{"formula": "NaYS2", "sg": "R-3m", "case": "Mg substituting for Na, 1 in 7", "xc": "PBE", "substitution energy [eV]": 1.14}